## orthorhombic SrPbO3 [Pnma], (001) surface, ending in 2 O over O, from the bulk band edges
DFT-HSE06 results
ionization potential: 6.61 eV

## Na2TiCl4 [Pbam], (110) surface, ending in Na over Cl, from the bulk band edges
DFT-HSE06 results
ionization potential: 4.41 eV

## Li2SrGeS4 [I-42m], (101) surface, ending in half a plane of Sr over S, from the bulk band edges
DFT-r2SCAN results
ionization potential: 4.76 eV

## Sr₂Mg(BO₃)₂(2 0 1̄) surface [C2/m], outermost layer O (out of BO), subsurface B (out of BO) and Sr, from the bulk band edges
DFT-r2SCAN results
ionization potential: 7.01 eV

## spinel MgIn₂O₄(1 0 0) surface [Fd3̄m], outermost layer half a layer of Mg, subsurface In₂O₄, from the bulk band edges
DFT-r2SCAN results
ionization potential: 6.34 eV

## Tl2Nb6VCl18 [R-3], (10-11) surface, ending in Cl over V, from the bulk band edges
DFT-HSE06 results
ionization potential: 5.32 eV

## Cd4Al6O12Te [I-43m], (100) surface, ending in half a plane of Al over 2 Cd, from the bulk band edges
DFT-r2SCAN results
ionization potential: 7.78 eV

## Mg₂Sn₂AsP₃(1 1 1̄) surface [C2], outermost layer MgSnP₂, subsurface MgSnAsP, from the bulk band edges
DFT-HSE06 results
ionization potential: 5.64 eV

## BaSiF₆(112̄0) surface [R3̄m], outermost layer 2 F, subsurface BaSiF₂, from the bulk band edges
DFT-HSE06 results
ionization potential: 10.45 eV

## Ca₇CuPt₂O₁₂(0 0 1) surface [C2], outermost layer Ca, subsurface O, from the bulk band edges
DFT-r2SCAN results
ionization potential: 4.24 eV

## PdHfF6 [R-3], (10-11) surface, ending in half a plane of Pd over F, from the bulk band edges
DFT-r2SCAN results
ionization potential: 8.41 eV

## NdSBr(1 0 1̄) surface [P2₁/c], outermost layer Br, subsurface Nd, from the bulk band edges
r²SCAN+rVV10 results
remark: 4f levels left out
ionization potential: 6.15 eV

## NaBeAs(0001) surface [P6₃/mmc], outermost layer half a layer of Na, subsurface BeAs, from the bulk band edges
DFT-r2SCAN results
ionization potential: 1.85 eV

## Ba₄HfTi₃O₁₂(1 1 0) surface [I4mm], outermost layer half a layer of O, subsurface Ba₂Ti₂O₂, from the bulk band edges
DFT-r2SCAN results
ionization potential: 5.95 eV

## GeSb₄S₇(0 0 1) surface [P2₁/m], outermost layer S, subsurface Ge, from the bulk band edges
DFT-HSE06 results
ionization potential: 5.86 eV

## C₁₆H₁₂MnN₂O₄(0 1 0) surface [P1̄], outermost layer half a layer of H, subsurface half a layer of H and C, from the bulk band edges
DFT-HSE06 results
ionization potential: 5.13 eV

## C₂H₅AgN₂O₅(0 1 0) surface [P2₁/c], outermost layer 2 O, subsurface H, from the bulk band edges
r²SCAN+rVV10 results
ionization potential: 6.10 eV

## SrSnGeO5 [C2/c], (110) surface, ending in O over Sr, from the bulk band edges
DFT-r2SCAN results
ionization potential: 7.65 eV

## LiBH₄·H₂O(0 1 0) surface [P2₁/c], outermost layer 2 H, subsurface O, from the bulk band edges
DFT-HSE06 results
ionization potential: 8.17 eV

## BiScS₃(1 0 1̄) surface [P2₁/m], outermost layer S, subsurface ScS, from the bulk band edges
DFT-HSE06 results
ionization potential: 6.23 eV

## BaTi₁₀O₂₀(0 1 1̄) surface [P1̄], outermost layer Ba, subsurface 5 O, from the bulk band edges
r²SCAN+U results
ionization potential: 3.90 eV

## Gd(NO₃)(OH)₂(0 0 1) surface [P2₁], outermost layer O (out of NO₂), subsurface NO (out of NO₂) and O, from the bulk band edges
DFT-HSE06 results
ionization potential: 9.90 eV

## BaSrSeS [R3m], (10-11) surface, ending in half a plane of Se over Sr, from the bulk band edges
r²SCAN+rVV10 results
ionization potential: 5.56 eV

## LaSe2 [P21/c], (100) surface, ending in Se over La, from the bulk band edges
r²SCAN+rVV10 results
ionization potential: 5.27 eV